Calculated properties

## Al (aluminium), calculated at 600 K
r2SCAN results
remark: metallic, and in good metals electrons carry most of the heat; by r2SCAN, their part is 340 W/(m K) at 300 K; the lattice part leaves out scattering by electrons, so may be too high
lattice component of thermal conductivity (κl): 8.2 W/m·K
lattice thermal conductivity κ_pure of isotopically pure material: 8.2 W/m·K
lattice thermal conductivity including grain-boundary scattering (100 nm grains): 7.4 W/m·K
thermal diffusivity due to phonons: 3.3 mm²/s
constant-volume volumetric heat capacity ρc_v: 2.53 MJ/(m³ K)
heat-capacity-weighted phonon–phonon linewidth in per cent of frequency: 3.6

## Nb2C (space group P-3m1), at 300 K
r2SCAN results
remark: metallic, and in good metals electrons carry most of the heat; the lattice part leaves out scattering by electrons, so may be too high
electronic contribution to the thermal conductivity at room temperature (Wiedemann–Franz law): 32 W/m·K
lattice component of thermal conductivity (κl): 170 W/m·K
lattice thermal conductivity κ_pure of isotopically pure material: 170 W/m·K
lattice thermal conductivity including grain-boundary scattering (100 nm grains): 55 W/m·K
thermal diffusivity due to phonons: 74 mm²/s
constant-volume volumetric heat capacity ρc_v: 2.32 MJ/(m³ K)
heat-capacity-weighted phonon–phonon linewidth in per cent of frequency: 0.11
measured: Nb2C (hcp, P63/mmc): thermal conductivity = 17 W/(m K) (296 K)